Formula	Space group	Functional	Remark	net spin moment [μB/atom]
CsGdHgSe3	Cmcm, no. 63	r2SCAN0	in its own antiferromagnetic order	0.00